{"formula": "ordered Hf₀.₅Zr₀.₅O₂", "sg": "Pc, monoclinic", "case": "N_O-N_O pair, polar orthorhombic phase, Hf and Zr in alternate (001) planes, charge +1, spin 1/2, on the O site with 1 Hf and 2 Zr at a mean 2.11 Å and the O site with 1 Hf and 2 Zr at a mean 2.11 Å, about C1 symmetry, nucleus: Zr with 5 O at 2.05 to 2.22 Å and 2 N at 2.06 to 2.20 Å, 2.06 Å from the atom with the most spin", "xc": "HSE06", "remark": "the isotropic part is numerically unsure by about 3 MHz; the isotropic part lacks core polarization", "smallest-magnitude principal value of the ⁹¹Zr hyperfine tensor [MHz]": 4.65, "⁹¹Zr hyperfine interaction tensor eigenvalue of second-largest magnitude [MHz]": 9.29, "⁹¹Zr principal hyperfine coupling constant of largest magnitude [MHz]": 10.4}
{"formula": "monoclinic ZrO₂", "case": "Oᵢ-Si_Zr pair, charge -1, spin 1/2, about C1 symmetry, nucleus: Zr with 8 O at 2.07 to 2.40 Å, 2.26 Å from the atom with the most spin", "xc": "HSE06", "remark": "this charge is never the stable one; the isotropic part is numerically unsure by about 3 MHz; the isotropic part lacks core polarization", "smallest-magnitude principal value of the ⁹¹Zr hyperfine tensor [MHz]": 11.1, "⁹¹Zr hyperfine interaction tensor eigenvalue of second-largest magnitude [MHz]": 11.5, "⁹¹Zr principal hyperfine coupling constant of largest magnitude [MHz]": 12.4}
{"formula": "bixbyite In2O3", "sg": "Ia-3", "case": "Zr on In's site next to a vacancy of In, charge -1, spin 1/2, on the In site with 6 O at a mean 2.18 Å and the In site with 6 O at a mean 2.19 Å, about C1 symmetry, nucleus: Zr with 6 O at 1.97 to 2.26 Å, part of the defect, 5.37 Å from the atom with the most spin", "xc": "HSE06", "remark": "this charge is never the stable one; the isotropic part is numerically unsure by about 3 MHz; the isotropic part lacks core polarization", "smallest-magnitude principal value of the ⁹¹Zr hyperfine tensor [MHz]": -0.03, "⁹¹Zr hyperfine interaction tensor eigenvalue of second-largest magnitude [MHz]": 0.09, "⁹¹Zr principal hyperfine coupling constant of largest magnitude [MHz]": 0.09}
{"formula": "ZrSiO₄", "sg": "I4₁/amd, tetragonal", "case": "N_O-La_Zr pair, charge +1, spin 1/2, about C1 symmetry, nucleus: Zr with 8 O at 2.08 to 2.33 Å, 4.25 Å from the atom with the most spin", "xc": "HSE06", "remark": "a lower, rearranged state exists; the isotropic part is numerically unsure by about 3 MHz; the isotropic part lacks core polarization", "smallest-magnitude principal value of the ⁹¹Zr hyperfine tensor [MHz]": -8.71, "⁹¹Zr hyperfine interaction tensor eigenvalue of second-largest magnitude [MHz]": -8.76, "⁹¹Zr principal hyperfine coupling constant of largest magnitude [MHz]": -15.9}
{"formula": "cubic Y₂O₃", "case": "Zr_Y-Zr_Y pair, charge -1, spin 1/2, on the Y site with 6 O at a mean 2.28 Å and the Y site with 6 O at a mean 2.28 Å, about C1 symmetry, nucleus: Zr with 6 O at 2.10 to 2.81 Å, part of the defect, 3.49 Å from the atom with the most spin", "xc": "HSE06", "remark": "hardly checked against measurements for such a metal; much of the isotropic part may be the PAW potential's error; the isotropic part is numerically unsure by about 3 MHz; the orbital term is left out, and may be large; the isotropic part lacks core polarization", "smallest-magnitude principal value of the ⁹¹Zr hyperfine tensor [MHz]": -1.94, "⁹¹Zr hyperfine interaction tensor eigenvalue of second-largest magnitude [MHz]": -2.66, "⁹¹Zr principal hyperfine coupling constant of largest magnitude [MHz]": -3.30}